hexagonal CsScS2 (#194) | r2SCAN meta-GGA | calculated bandgap: 2.06 eV